crystal, space group, method, formation energy per atom [eV/atom]
Cr4Ge2CN, P-3m1, r²SCAN, -0.2